Simulation summary

## PtBr2 [Pnnm]
DFT-HSE06 results
calculated E$_g$^dir: 2.60 eV

## Ba$_3$Ra$_3$Sb$_2$N$_2$ [P$\bar{6}$m2]
DFT-HSE06 results
calculated E$_g$^dir: 1.52 eV

## ZrHfO$_4$ [Pc]
DFT-r2SCAN results
calculated E$_g$^dir: 4.79 eV

## In$_2$IBr [P4/mmm]
DFT-HSE06 results
calculated E$_g$^dir: 1.43 eV